First-principles data

- InGa2Al3As6 in Pmm2, neutral native arsenic interstitial, 24-atom host supercell, chemical potentials taken from the elemental phases: WC (remark: doubtful: it includes the strain energy of another functional's geometry) E_form 3.0 eV